According to r2SCAN, Cu2Au3 (space group Immm, orthorhombic) has a DOS at E_F with SOC of 0.28 per eV per atom.
At the r2SCAN level, Na8Sb2S (space group C2/m, monoclinic) shows a r2SCAN E_g w/o SOC of 0.90 eV.
According to r2SCAN, Mg3GaAl (space group Immm, orthorhombic) has an ε″ (interband, 3 eV) of 10 and an ε″ (interband, 5 eV) of 1.9.
According to r2SCAN, Ti2ZnGa (space group P4/mmm) has a volume per atom of 15.5 Å³ per atom.
According to r2SCAN+rVV10, Rb2NaBr3 (space group C2/c, monoclinic) has a formation energy relative to the convex hull of 39 meV atom⁻¹, an E_coh per atom of 3.09 eV per atom and a theoretical density of 3.40 g/cm^3.
According to r2SCAN, La3AgAl3Ge2 (space group P-62m, hexagonal) (remark: metallic, and in good metals electrons carry most of the heat) has a κ_el at 300 K from the Wiedemann–Franz relation of 4.4 W/mK, a bulk/shear modulus ratio of 2.78, a speed of sound (longitudinal) of 4.21 km/s, a transverse elastic wave velocity v_t of 2.08 km/s, an average speed of sound of 2.33 km/s, a Debye characteristic temperature of 243 K and a minimum lattice thermal conductivity κ_min of 0.57 W/mK.
According to r2SCAN shifted to the HSE06 gap + spin-orbit coupling, Rb3Pb2SnCl9 (space group P-3m1) has a long-wavelength refractive index of 2.05, an ion-clamped dielectric constant of 4.21, a RI at 589 nm of 2.21, a Δn (long-wavelength limit) of 0.002, a Δn at 589 nm of 0.020 and a photon energy at which the direct absorption coefficient reaches 1 μm⁻¹ of 1.30 eV.
At the r2SCAN+rVV10 level, C8H10K2O10 (space group P21/c, monoclinic) shows an EFG V_zz (K) of 2.05 ×10²¹ V/m², a potassium electric field gradient (EFG) asymmetry parameter of 0.68, a modulus of the potassium nuclear quadrupole coupling e²Qq/h of 2.99 MHz and a highest pure quadrupole resonance frequency of potassium of 1.61 MHz.
According to r2SCAN, NaIrIO6 (space group P312) has a modulus of the iodine nuclear quadrupole coupling e²Qq/h of 183 MHz, a highest pure quadrupole resonance frequency of iodine of 54.7 MHz, an EFG V_zz (O) of -14.0 ×10²¹ V/m², an oxygen electric field gradient (EFG) asymmetry parameter of 0.90, a modulus of the oxygen nuclear quadrupole coupling e²Qq/h of 8.66 MHz and a highest pure quadrupole resonance frequency of oxygen of 2.33 MHz.
According to r2SCAN+U, Ba2MoF8 (space group C2/m, monoclinic) has a spin splitting between the valence band edges of 1.84 eV and a conduction band edge splitting ΔE_c between spin channels of 1.13 eV.
At the r2SCAN level, Au3Cd (space group Pm-3m, cubic) (remark: metallic, and in good metals electrons carry most of the heat) shows a κ_el at 300 K from the Wiedemann–Franz relation of 120 W/mK, a bulk/shear modulus ratio of 8.08, a speed of sound (longitudinal) of 3.08 km/s, a transverse elastic wave velocity v_t of 1.00 km/s, an average speed of sound of 1.14 km/s, a Debye characteristic temperature of 130 K and a minimum lattice thermal conductivity κ_min of 0.41 W/mK.
At the r2SCAN+rVV10 level, CaPbI4 (space group C2/m, monoclinic) shows an electron band mass of 0.48 m_e.
According to r2SCAN, AlSiAs3 (space group Pnma, orthorhombic) has a mean Al Bader volume of 7.0 Å3, a mean Si Bader volume of 13.2 Å3 and a mean As Bader volume of 27.2 Å3.
According to r2SCAN+rVV10 shifted to the HSE06 gap, SnSbF5 (space group Pbcm) has a long-wavelength refractive index of 1.78, an ion-clamped dielectric constant of 3.18, a RI at 589 nm of 1.82, a Δn (long-wavelength limit) of 0.058, a Δn at 589 nm of 0.066 and an Abbe number of 28.
According to r2SCAN, BaCu2As2 (space group P4/mmm, tetragonal) has an ε″ (interband, 0.5 eV) of 30, an ε″ (interband, 0.75 eV) of 21, an ε″ (interband, 1 eV) of 11, an ε″ (interband, 1.25 eV) of 7.8, an ε″ (interband, 1.5 eV) of 5.9 and an ε″ (interband, 2 eV) of 6.6.
At the r2SCAN+U+rVV10 level, Ag3NiBr8 (space group C2/m, monoclinic) shows a mean atoms-in-molecules (AIM) charge on Ag of 0.64 e, a mean atoms-in-molecules (AIM) charge on Ni of 1.02 e and a mean atoms-in-molecules (AIM) charge on Br of -0.37 e.